Within PBEsol+SOC, Heusler SnCo2Nb is found to have a density of states within about 0.2 eV of the Fermi level of 1.277 states/eV per atom, a largest spin moment on one atom of 0.852 μB and a largest orbital moment on one atom, in size of 0.050 μB.

Cu3CS4 (I-42m, no. 121) (uniaxially strained by +1% along [001]) was studied in PET-MAD-S 1.6 (machine-learned potential), where its energy relative to the unstrained cell equals 0.381 meV/atom and its uniaxial stress, positive in tension equals 0.800 GPa.

Within DFT-r2SCAN, NiPtRhOs (Pmmm, no. 47) (+3.6% biaxial strain parallel to (010), zero out-of-plane strain) is found to have a mean distance to the nearest neighbour of 2.710 Å, a shortest distance from Ni to its first shell of neighbours of 2.710 Å and a longest distance from Ni to its first shell of neighbours of 2.767 Å.

InFeHf2 (P4/mmm, no. 123) was studied in PET-OMat-S (machine-learned potential) (remark: without LO-TO splitting), where its highest zone-center phonon equals 164 cm-1.

Within PET-MAD-S 1.6 (machine-learned potential), CaLa3Pt2Si2 (P-1) is found to have a bulk modulus of 60 GPa.

Within DFT-PBEsol, MnSnNi6 (P4/mmm) is found to have a reflectance at 589 nm of 66.42 %, a refractive index at 589 nm of 2.733, an extinction coefficient at 589 nm of 4.315, a refractive index at 193 nm of 1.366 and an extinction coefficient at 193 nm of 2.006.

Within DFT-r2SCAN, MnTiSe4 (C2/m, no. 12) (remark: doubtful: it includes the strain energy of another functional's geometry) is found to have a formation energy of -1.0 eV/atom.

TaCoSe5 (Cmcm) (+1.5% uniaxial strain along [100]) was studied in DFT-HSE06, where its density of states within about 0.4 eV of the Fermi level equals 0.338 states/eV per atom.

In2B2PAsSb2 (Amm2, no. 38) was studied in MACE-MPA-0 (machine-learned potential), where its volume equals 22 Å³/atom.

NaCl-type mercury monoxide (initially in the B1 phase) was studied in MS-PBEl, where its formation energy equals 0.0 eV/atom. In the lab, HgO (montroydite, Pnma) shows a formation enthalpy of -0.4707 eV/atom (red form).

Within DFT-r2SCAN, CoRhSr2Si2 (P-4m2, no. 115) (+3.6% biaxial strain parallel to (001)) is found to have a volume of 25 Å³/atom.

Within DFT-HSE06, Ni3PtCo2Mn2 (C2/m, no. 12) (remark: not the ground state) is found to have a computed band gap of 0.0 eV.